First-principles data

With r²SCAN+U, we obtain for RbFePaO5 (C2/c) a mean Bader atomic volume of rubidium of 25.7 Å³, a mean Bader atomic volume of iron of 9.8 Å³, a mean Bader atomic volume of protactinium of 15.9 Å³ and a mean Bader atomic volume of oxygen of 17.0 Å³.